Computed values

Crystal; Space group; Case; Method; Remark; Result
KLi2LuSb2; P-3m1; (11-20) surface plane, 4.6 Å thin film; DFT-PBEsol; -; ionisation energy 3.55 eV
magnesium zirconate (MgZrO3); R-3; (0001) surface plane, 9.4 Å thin film; EV93; -; electron affinity χ 1.27 eV
BBi2Pd6; Fm-3m; -; OFR2; doubtful; density of states within about 0.2 eV of the Fermi energy 0.492 states/eV per atom
GaIn2Sb3; P3m1; v_In (q = 0) center (site 3 of 4), supercell of 36 atoms; DFT (r2SCAN); -; "mean outward relaxation of the nearest neighbours around the defect -0.381 Å; largest host-atom relaxation distance 0.407 Å"
ordered Hf0.6Ti0.4S2; C2/m; -; DFT (r2SCAN); -; calculated Eg (direct) 0.678 eV
Ag5Se; P-62m; neutral Ag vacancy (next to 10 Ag and 2 Se), 36-atom cell; MS-PBEl; -; density of states within about 0.4 eV of the Fermi energy 0.203 states/eV per atom
MnO4Ti2; I41/amd; -; DFT-PBEsol; -; "unit cell dimension a 5.979 Å; cell length c 8.456 Å"
K2NiPbN6O12; Fm-3; Se substituting for N, 1 in 12; DD-RSH-CAM; -; "calculated largest gap near EF 3.796 eV; calculated energy gap between occupied and unoccupied states 3.796 eV; net magnetic moment of the simulation cell (spin only) 3 μ_B; highest spin magnetic moment among all atomic sites 1.823 μ_B"
BaCo2N2; I4/mcm; (101) surface plane, 10.0 Å thin film; hybrid DFT (HSE06); -; work function 3.35 eV
AgAsLi2S4; I-42m; (100) surface plane, 5.5 Å thin film; hybrid DFT (HSE06); -; ionisation energy 6.63 eV
orthorhombic dysprosium aluminate; -; (001) surface plane, 10.3 Å thin film; hybrid DFT (HSE06); -; calculated E_gap 4.95 eV
In7Ir3; Im-3m; Cu_Ir center, 1 out of 12; DFT (r2SCAN); doubtful: the k-mesh, or the interpolation on it, may be too coarse; substitution energy -0.02 eV
CaLaSe2; I41/amd; (001) surface plane, 8.9 Å thin film; hybrid DFT (HSE06); doubtful: it includes the strain energy of another functional's geometry; surface energy per unit area 0.44 J m-2
La3N3Ni2P2; I4/mmm; -; DFT-PBEsol; -; E_f -1.31 eV/atom
KHSe3; P-1; (100) surface, 6.3 Å film; DFT (LDA); doubtful: it includes the strain energy of another functional's geometry; surface energy per unit area 0.26 J m-2
Pt2Se6Ta; P-3m1; -; vdW-DF3-opt1; -; density of states within about 0.4 eV of the Fermi energy 0.285 states/eV per atom
dihafnium silicide (Hf2Si); I4/mcm; Nb_Hf center, 1 out of 16; DFT (r2SCAN); -; density of states within about 0.4 eV of the Fermi energy 0.388 states/eV per atom
Br3ClF2SnTl2; Cm; -; SevenNet-0 (machine-learned potential); doubtful: it includes the strain energy of another functional's geometry; ΔE_mix vs. C2/m Tl2SnF2Cl4 and C2/m Tl2SnF2Br4 -1.010 meV atom⁻¹
CoNiInSb; Pmma; -; DFT-PBEsol; -; "density of states within about 0.4 eV of the Fermi energy 0.702 states/eV per atom; degree of spin polarisation around EF -29.68 %; highest spin magnetic moment among all atomic sites 0.766 μ_B"
Ge3O4Zn; Pm; -; rVV10; -; "hole conductivity effective mass (directional harmonic mean) 0.727 m₀; GH 17.49 GPa; VRH Young's modulus 43.57 GPa; largest normal-mode wavenumber at the simulation cell's Brillouin-zone center 605.0 1/cm; Poisson's ratio νH in the Hill approximation 0.245"
Co2La3Sn7; P2/m; Ni_Co center, 1 out of 4; vdW-DF-cx; doubtful: it includes the strain energy of another functional's geometry; substitution energy -0.39 eV
LaNi6Si4; P-6m2; Ga_Si center (9-fold site), 1 out of 12; TM; -; density of states within about 0.4 eV of the Fermi energy 0.576 states/eV per atom
Al2CN5Ti8; P-3m1; Ga_Al center, Ga doping level: 25%; DFT (r2SCAN); -; "unit cell dimension a 2.994 Å; cell length c 23.34 Å; mean dopant-site bond length (CN = 12) 2.881 Å; atomic volume change ΔΩ/Ω0 -0.206 %"
CrMo2; P-3m1; (0001) surface plane, 10.6 Å thin film; DFT (LDA); doubtful: it includes the strain energy of another functional's geometry; surface energy per unit area 3.46 J m-2
CaCuLaTe3; P21/m; (010) surface plane, 8.6 Å thin film; DFT-PBEsol; -; ionisation energy 4.63 eV
Al4As2CdPSbSe; Pm; -; PET-OMAD-S (machine-learned potential); -; "GH 30.42 GPa; VRH Young's modulus 78.43 GPa; largest normal-mode wavenumber at the simulation cell's Brillouin-zone center 410.0 1/cm; ΔE_mix vs. Pm CdAl4SbAs3Se and Pm CdAl4SbP3Se -0.552 meV atom⁻¹; Poisson's ratio νH in the Hill approximation 0.289; polycrystalline longitudinal sound velocity 4.997 km/s"
wurtzite boron phosphide; P63mc; (10-10) surface plane, 16.5 Å thin film; DFT (r2SCAN); -; "average nearest-neighbour interatomic distance 1.929 Å; slab thickness d between the centres of the outermost atoms 14.75 Å; minimum interatomic distance 1.823 Å"
MgPd5PtSc; I212121; -; r2SCAN+SOC; doubtful: it includes the strain energy of another functional's geometry; E_f -0.70 eV/atom
Mn2Pd3; I4/mmm; (101) surface plane, 9.0 Å thin film; DFT (r2SCAN); not the ground state; "density of states within about 0.2 eV of the Fermi energy 0.370 states/eV per atom; degree of spin polarisation around EF -23.23 %; highest spin magnetic moment among all atomic sites 4.411 μ_B"
MnPdGa2; P4/mmm; (110) surface, 5.9 Å film; hybrid DFT (HSE06); -; calculated E_gap 0.00 eV
S8Sn3Ti; P3m1; As_S center (site 6 of 8), 1 out of 24; MS0; doubtful: the moment doesn't fit the electron count, so bands are partly filled on this k-mesh; "net magnetic moment of the simulation cell (spin only) 0.751 μ_B; highest spin magnetic moment among all atomic sites 0.170 μ_B"
InN3ScY; C2; Cd_In center (site 1 of 2), 1 out of 6; DFT-PBEsol; -; substitution energy 1.51 eV